Computed values

1. RbBr, (001) slab, about 10 Å thick, with Cs for the outermost Rb: PBEsol calculated bandgap energy 4.27 eV
2. ordered Sc0.6In0.4N (space group C2/m): HSE06 calculated bandgap energy 2.82 eV